PET-OMAD-S (machine-learned potential) gives InScAlAs₃ (indium scandium aluminum arsenide) [Imm2] a ΔH_f of -0.45 eV/atom.